- N-adatom 2×2 surface of GaN(0001), covered with H, neutral C atom on N's site, 1.05 nm² surface cell: r2SCAN+rVV10 (remark: the polar slab has an unscreened field) avg. C-host bond length (C in atomic layer 2) 2.07 Å, mean length of the C atom's bonds to the host (in the fourth atomic layer) 1.98 Å, mean bond length ⟨d(C–host)⟩ for C at a site in the 6th atomic layer 1.97 Å